According to r2SCAN+rVV10, Cu2ZnSiTe4(001)/Al4CO4(010) has a work of separation (WoS) of 0.491 J m⁻², a minimum atom–atom distance between film and substrate of 1.96 angstrom and an interface dipole of 0.624 eV. According to r2SCAN+rVV10, ScAuSn(100)/Ca2GeO4(101) has a work of separation (WoS) of 1.13 J m⁻², a minimum atom–atom distance between film and substrate of 2.10 angstrom and an interface dipole of 2.95 eV. According to r2SCAN+rVV10, Zn2SnO4(100) [spinel (110)]/BaMg2P2(10-11) has a work of separation (WoS) of 1.49 J m⁻², a minimum atom–atom distance between film and substrate of 1.93 angstrom and an interface dipole of 1.21 eV. At the r²SCAN level, Ni8SiP2 [P-3] shows a volume per atom of 10.6 A^3/atom. According to r2SCAN+rVV10, Pm-3m NiAl(110) on Pm-3m CuAu3(110) has a work of separation (WoS) of 3.09 J m⁻², a minimum atom–atom distance between film and substrate of 2.62 angstrom and a Φ(NiAl) − Φ(CuAu3) of -0.242 eV. At the r2SCAN+rVV10 level, TaBO4(110)/SnO2(100) shows a work of separation (WoS) of 2.15 J m⁻², a minimum atom–atom distance between film and substrate of 1.90 angstrom and an interface dipole of 0.367 eV. At the r2SCAN+rVV10 level, BaSe(100)/PbS(100) shows a work of separation (WoS) of 0.484 J m⁻², a minimum atom–atom distance between film and substrate of 3.20 angstrom and an interface dipole of -0.668 eV. According to HSE06 with r2SCAN's spin-orbit shift, monolayer BiOCl stacked on monolayer SnS2 has a calculated energy gap of SnS2 of 2.46 eV and a calculated energy gap of BiOCl of 3.51 eV. At the r2SCAN+rVV10 with HSE06 band edges level, a film of Au(110) on Sc2O3(110) (remark: this method failed a lab check: a barrier's change between two metals on one substrate) shows an n-SBH of 2.75 eV and a p-SBH of 2.94 eV. According to a dielectric-dependent hybrid + SOC, an AgNbO3/LaScO3 heterostructure, coherently strained to (001)-oriented PbHf0.75Ge0.25O3 (remark: this method failed a lab check: barrier for electrons) has a conduction band step from AgNbO3 to LaScO3 of 3.08 eV. At the r²SCAN level, LiPd4Zn8 [I4/mmm] shows a D_calc of 7.82 g/cm^3, a signed distance to the hull of all other phases (positive above) of 70 meV per atom, a cohesive energy E_c of 2.67 eV atom⁻¹ and a total density of states (TDOS) at E_F of 0.32 per eV per atom. At the r2SCAN+rVV10 level, K2HgO2(001)/ZnO(11-20) shows a work of separation (WoS) of 0.816 J m⁻², a minimum atom–atom distance between film and substrate of 2.21 angstrom and an interface dipole of -4.71 eV. At the r2SCAN+rVV10 level, RbTbS2(10-11)/Mg2Si(111), coincidence cell 3 shows a work of separation (WoS) of 0.478 J m⁻², a minimum atom–atom distance between film and substrate of 2.50 angstrom and an interface dipole of -1.36 eV. According to r2SCAN+rVV10 with HSE06 band edges, K2SiF6(110)/Cu3VS4(110) has a valence band step from Cu3VS4 to K2SiF6 of -5.50 eV and a conduction band step from Cu3VS4 to K2SiF6 of 2.70 eV. According to r2SCAN+rVV10, Pt(111)/Sr4P2O(101) has a minimum atom–atom distance between film and substrate of 2.29 angstrom and an interface dipole of 4.59 eV. According to r2SCAN+rVV10 with HSE06 band edges, GaP(100)/La4Ti3O12(10-14) has a valence band step from La4Ti3O12 to GaP of 2.38 eV and a conduction band step from La4Ti3O12 to GaP of 0.0997 eV. At the r2SCAN+rVV10 level, MoP(0001)/SrMnO3(111) (remark: this method failed a lab check: work of separation) shows a work of separation (WoS) of 3.51 J m⁻². According to r²SCAN, Ca6Sn2O [Fm-3m] has a volume per atom of 26.4 A^3/atom. According to r2SCAN+rVV10 with HSE06 band edges, PtO2(100)/YOF(0001) has a valence band step from YOF to PtO2 of 0.838 eV and a conduction band step from YOF to PtO2 of -3.71 eV. At the r²SCAN level, Al alloyed with Sn (T = 550 K) shows a Gibbs energy of GB segregation of -0.681 eV, a most negative segregation energy of -0.892 eV and a solute relaxation volume of 11.1 Å^3. According to r2SCAN+rVV10, I4/mmm SrGa4(101) on Fdd2 Au2O3(100) has a minimum atom–atom distance between film and substrate of 1.79 angstrom and an interface dipole of -1.61 eV. At the r2SCAN+rVV10 with HSE06 band edges level, Ca2Sn(100)/BaTe(100) shows a valence band step from BaTe to Ca2Sn of 1.51 eV and a conduction band step from BaTe to Ca2Sn of -0.159 eV. At the r2SCAN+rVV10 level, Au(111)/Ca2ZnN2(001) (remark: this method failed a lab check: work of separation) shows a work of separation (WoS) of 1.14 J m⁻². At the r²SCAN level, the (3 1 0) face of NaCa4B3N6 [Im-3m] shows a surface energy σ of 1.23 J m⁻².